compound & symmetry & system & theory & remark & result \\
\hline
orthorhombic Li2O3Sn & Cmmm & - & PET-OMat-S (machine-learned potential) & without LO-TO splitting & maximum zone-center phonon frequency (no LO-TO splitting) 594 cm⁻¹ \\
rhombohedral BSe & R-3m & biaxially strained by -1% in the (0001) plane & r²SCAN+D3(BJ) & - & mean atomic volume 15.9 Å³ per atom \\
trigonal ordered In0.25Al0.75Sb0.25As0.75 & P3m1 & biaxially strained by -1.5% in the (10-10) plane & HSE06 hybrid DFT & - & lowest zone-center optical phonon frequency (negative if imaginary) 38.40 cm⁻¹ \\
WC-type MoP & - & - & PBEsol+DMFT & - & largest paramagnetic-state d-shell local moment at long times 0.066 μB; largest instantaneous d-electron local moment 1.715 μB; quasi-particle mass in units of the bare band mass 1.090 \\
hexagonal C2GePZr4 & P-6m2 & - & LAK & - & density of states within about 0.2 eV of the Fermi energy 0.306 states/eV per atom \\
orthorhombic AlCuTi2 & Pmmm & - & BEEF-vdW & - & lowest zone-center optical phonon frequency (negative if imaginary) 153.9 cm⁻¹ \\
tetragonal Ni2YZn4 & I4/mmm & - & HSE06 hybrid DFT & - & density of states within about 0.2 eV of the Fermi energy 0.373 states/eV per atom \\
tetragonal Au2Cu & P4/nmm & - & HSE06 hybrid DFT & - & mean atomic volume 15.7 Å³ per atom \\
monoclinic Ge2Pb2Sn & Cm & - & DFT (PBEsol) & - & calculated band gap 0.00 eV \\
TiNiGe & P-62m & - & r2SCAN meta-GGA & - & mean atomic volume 13.7 Å³ per atom \\
wolframite-type NiMoO4 & P2/c & -1% biaxial strain in the (010) plane & MACE-MPA-0 (machine-learned potential) & not the ground state & lowest zone-center optical phonon frequency (negative if imaginary) 102.2 cm⁻¹ \\
rhombohedral AgF6K & R-3m & - & DFT (PBEsol) & doubtful: two programs disagree under PBEsol & mean atomic volume 15.1 Å³ per atom \\